LuAgSe2 (space group P3m1) | HSE | calculated VBM–CBM gap: 2.46 eV
wurtzite lithium fluoride | HSE | calculated VBM–CBM gap: 10.02 eV [lab value: LiF (NaCl structure, Fm-3m): band gap 13.6 eV]